First-principles data

## fluorite-type LuH₂(111) surface (Fm3̄m), film thickness 5.8 Å
revPBE results
remark: doubtful: it includes the strain energy of another functional's geometry
surface energy: 0.8 J/m²

## Zn₃Cd₂S₄Se (R3m)
PBEsol results
energy of formation: -0.7 eV per atom

## NbC (P6₃/mmc)
PET-MAD-S 1.6 (machine-learned potential) results
energy of formation: -0.6 eV per atom
experiment: NbC (Fm-3m): formation enthalpy -33.2 kcal/mol (298 K)

## InBTeF₄(110) surface (F4̄3m), film thickness 5.4 Å
PBE results
remark: doubtful: the cells may differ in a second way, such as a distortion that only some of them made, so their differences needn't come from the stated change
computed smallest direct gap: 1.083 eV

## HfZr3N4 (Pm-3m), O substituting for N (next to 6 Zr), 1 in 32
PBEsol results
remark: doubtful
substitution energy: -1.5 eV

## MnLiAs (P4/nmm), neutral Mn vacancy (V(Mn)), 24-atom supercell, referenced to the pure elements
PBEsol results
defect formation energy: 1.2 eV

## GaIn₃Se₃S (P3m1), neutral Se vacancy (V(Se)) (site 1 of 3), 32 atoms/cell
PBE+D3(BJ) results
mean outward shift of the defect site's first shell of neighbours: -0.283 Å
largest shift of a host atom: 0.288 Å

## Pb₂SSe(112̄0) surface (P3m1), film thickness 5.0 Å
PBEsol results
electron affinity: 2.8 eV

## TaTiC (P3m1)
r²SCAN results
density of states within about 0.2 eV of the Fermi level: 0.904 states/eV per atom
mean Fermi velocity: 2.824 10⁵ m/s

## GeSi₃ (P6̄m2), B replacing Si (B(Si)) (site 1 of 3), 1-in-24 replacement
r²SCAN results
substitution energy: 0.9 eV

## LiSbS₃ (R3c), neutral S self-interstitial (Sᵢ), 30-atom supercell, referenced to the pure elements
LDA results
remark: doubtful: it includes the strain energy of another functional's geometry
defect formation energy: -0.4 eV

## CuO (P42/mmc), neutral O vacancy, 32-atom cell, Cu-rich
vdW-DF-C09 results
remark: doubtful: it includes the strain energy of another functional's geometry
defect formation energy: 0.9 eV

## Ni₇Zr₂Hf₂Ge₆ (Fmmm)
SevenNet-l3i5 (machine-learned potential) results
energy of formation: -0.7 eV per atom

## AlCuAg₂(112̄0) surface (P3m1), film thickness 8.5 Å
PBE results
remark: doubtful
density of states within about 0.2 eV of the Fermi level: 0.241 states/eV per atom

## InSb (P3m1), Ge substituting for In, 1 in 18
PBEsol results
remark: doubtful
substitution energy: 0.8 eV

## Zn₆SeS₂Te₃ (P31m)
r²SCAN+D4 results
remark: doubtful: it includes the strain energy of another functional's geometry
energy of mixing from Zn2SeTe and Zn2STe in the P3m1 structure: -1.312 meV/atom